When Ca4Ti3SnSi4O20 (P-1) is calculated with HSE06 hybrid DFT, the calculated band gap is 4.95 eV. We ran r2SCAN meta-GGA on a Ca15 Cd1 Ge16 O48(0 2 1) slab (Cm) and found that its surface energy is 1.33 J/m². When Cu24Al5 (I-43m) is calculated with r2SCAN meta-GGA, the magnetic moment is 0.00 μB per atom. When Ga20 O48 Sc11 Tc1 (P1) is calculated with r2SCAN meta-GGA, the largest atomic moment is 1.27 μB and the magnetisation is 0.03 T. We ran r2SCAN meta-GGA on a La1 Ni6 Si4(10-11) slab (P-6m2) (spin polarisation off) and found that its surface energy is 1.60 J/m². When the (010) surface of BaYCuTe3 (Cmcm) is calculated with r2SCAN meta-GGA, the surface energy is 0.47 J/m². We ran r2SCAN meta-GGA on Li3 Ni4 Sn2 (P-3m1) and found that its energy of the cheapest swap of two unlike atoms is 0.09 eV. We ran r2SCAN meta-GGA on the (01-11) surface of ZrTaN (P3m1) and found that its surface energy is 1.97 J/m². We ran rev-vdW-DF2 on Mn1 Ni2 Te3 (P6_3/mmc) and found that its largest atomic moment is 3.58 μB, its magnetisation is 0.00 T, its size of the spin polarisation at Fermi level is 0.00 % and its lead of parallel spins over the best other order is -15 meV per magnetic atom. When an In1 S1 Te1(1 1 0) slab (P2_1/c) is calculated with band alignment in G0W0 (on r2SCAN's bands), the ionisation energy by G0W0 is 5.75 eV and the electron affinity by G0W0 at the most stable face is 5.05 eV. We ran r2SCAN meta-GGA on Ag3 Mg4 Tl1 (P4/mmm) and found that its density is 6.66 g/cm³, its energy above competing phases is 12 meV/atom, its cohesive energy is 2.35 eV/atom and its states at Fermi level is 0.29 per eV per atom. When Hf1 Nb1 Ta1 (P4/nmm) is calculated with r2SCAN meta-GGA, the density is 12.89 g/cm³, the energy above competing phases is 70 meV/atom, the cohesive energy is 6.85 eV/atom and the states at Fermi level is 1.50 per eV per atom. We ran r2SCAN meta-GGA on an Al2 La5(0 1 0) slab (C2/c) and found that its surface energy is 0.83 J/m². We ran r2SCAN meta-GGA on As4 Ga2 Sr3 (C2/c) and found that its energy of the cheapest swap of two unlike atoms is 3.03 eV. We ran r2SCAN meta-GGA on LuAcO3 (Pnma) and found that its volume is 15.3 Å³ per atom. We ran r2SCAN meta-GGA on a Ba3 Ni1 O9 Ta2(0001) slab (P-3m1) and found that its surface energy is 1.06 J/m².